Task: estimate the r2SCAN+rVV10 result for the reaction HfCl4 → HfCl3* + Cl* at a full inhibitor layer of hexanethiol (bound by HexSH → C6H13S* + ½ H2; 6.1 per nm²), less one molecule per cell, on clean tungsten (110) surface (A = 1.48 nm² per cell) (remark: not checked against measurements; from a constrained structure, not a true saddle; the inhibitors move aside, over an unknown barrier; the reference layer relaxed to a lower form; the top may be a constrained point on the way into the layer).
Answer: transition-state energy referenced to the reactants at infinite separation 1.13 eV and E_TS(inhibited) − E_TS(uninhibited), each at its best site 4.15 eV

Task: estimate the ωB97M-V//r2SCAN+rVV10 result for the reaction [CH3S]* + HfCp(NMe2)3 → NMe2* + [CH3S]Hf(C5H5)(NMe2)2 (HfCp(NMe2)3 = (cyclopentadienyl)tris(dimethylamido)hafnium) at a full inhibitor layer of methanethiol (bound by MeSH + OH* → CH3S* + H2O; 3.3 per nm²), less one molecule per cell, on amorphous HfO2 film surface with an areal OH density of 6.7/nm² (A = 1.19 nm² per cell) (remark: not checked against measurements; one patch of a glass that a learned potential made).
Answer: transition-state energy referenced to the reactants at infinite separation -0.25 eV, barrier height measured from the adsorbed state 1.15 eV, reaction energy with the products still adsorbed, referenced to the separated reactants -1.01 eV and E(separated products) − E(separated reactants) 0.19 eV

Q: What does rev-vdW-DF2//r2SCAN+rVV10 give for the reaction [C4H9O3P]H* + MoOCl4 → [C4H9O3P]MoOCl3* + HCl at a full inhibitor layer of butylphosphonic acid (bound by BuPO3H2 + OH* → PC4H10O3* + H2O; 3.4 per nm²) on amorphous SiO2 film surface with an areal OH density of 4.1/nm² (A = 1.45 nm² per cell) (remark: not checked against measurements; an unconfirmed saddle; one patch of a glass that a learned potential made; the slab has a lower form)?
A: The transition-state energy referenced to the reactants at infinite separation is 0.36 eV and the barrier height measured from the adsorbed state is 1.04 eV.

Task: estimate the rev-vdW-DF2//r2SCAN+rVV10 result for the reaction Hf(NMe2)4 → Hf(NMe2)3* + NMe2* (Hf(NMe2)4 = tetrakis(dimethylamido)hafnium) at a full inhibitor layer of hexamethyldisilazane (bound by SiMe3(NHSiMe3) → Si2C6H18N* + ½ H2; 1.9 per nm²) on bare Ru(0001) (1.57 nm² cell) (remark: not checked against measurements; an unconfirmed saddle; the inhibitors move aside, over an unknown barrier).
Answer: transition-state energy referenced to the reactants at infinite separation 0.82 eV, barrier height measured from the adsorbed state 1.35 eV and E_TS(inhibited) − E_TS(uninhibited), each at its best site 3.38 eV

Task: estimate the r2SCAN+rVV10 result for the reaction B2H6 → B2H6* (in which its B-H bond parts) on amorphous Al2O3 film surface with an areal OH density of 7.2/nm² (A = 1.11 nm² per cell) (remark: this method missed its lab check on barriers; one patch of a glass that a learned potential made; the slab has a lower form).
Answer: transition-state energy referenced to the reactants at infinite separation -0.09 eV

Task: estimate the optB88-vdW//r2SCAN+rVV10 result for the reaction N-H* + Ru(PhEt)(Et-chd) → N-Ru(Et-chd)(PhEt·H)* (Ru(PhEt)(Et-chd) = (1-ethyl-1,4-cyclohexadiene)(ethylbenzene)ruthenium) at a full inhibitor layer of acetylacetone (enol) (bound by Hacac + NH2* → C5H7O2* + NH3; 3.4 per nm²), less one molecule per cell, on non-crystalline Si3N4 with 4.3 surface NH2 and 4.3 surface NH per square nanometer (A = 1.16 nm² per cell) (remark: not checked against measurements; a higher saddle may lie on the way; its edge-sharing tetrahedra may be unusually reactive; one patch of a glass that a learned potential made; the slab has a lower form).
Answer: transition-state energy referenced to the reactants at infinite separation 1.65 eV, barrier height measured from the adsorbed state 2.77 eV and E_TS(inhibited) − E_TS(uninhibited), each at its best site 0.93 eV

Q: What does r2SCAN+rVV10 give for the reaction Hf(NMe2)4 → C8H23HfN4* + H* (by C-H scission, on the surface's metal atoms; Hf(NMe2)4 = tetrakis(dimethylamido)hafnium) at a full inhibitor layer of aniline (bound by aniline → C6H6N* + ½ H2; 4.5 per nm²) on bare (100) face of TiN (A = 1.78 nm² per cell) (remark: not checked against measurements; from a constrained structure, not a true saddle)?
A: The transition-state energy referenced to the reactants at infinite separation is 2.80 eV and the E_TS(inhibited) − E_TS(uninhibited), each at its best site is 4.87 eV.